With HSE06 hybrid DFT, we obtain for tin replacing aluminum in corundum (Al2O3) (charge 0, spin 1/2, about C3 symmetry, nucleus: Al with 6 O at 1.85 to 1.97 Å, 3.67 Å from the atom with the most spin, mean of 3 alike) (remark: this charge is never the stable one; the isotropic part lacks core polarization) a principal ²⁷Al hyperfine value (smallest in size) of 2.63 MHz, a principal ²⁷Al hyperfine value (middle in size) of 2.97 MHz and a principal ²⁷Al hyperfine value (largest in size) of 3.68 MHz.
With HSE06 hybrid DFT, we obtain for a vacancy of Al in wurtzite AlN [P63mc] (charge -1, spin 1, about Cs symmetry, nucleus: Al with 4 N at 1.87 to 1.89 Å, 1.87 Å from the atom with the most spin, mean of 2 alike) (remark: the isotropic part lacks core polarization) a principal ²⁷Al hyperfine value (smallest in size) of -13.2 MHz, a principal ²⁷Al hyperfine value (middle in size) of -14.7 MHz and a principal ²⁷Al hyperfine value (largest in size) of -15.1 MHz.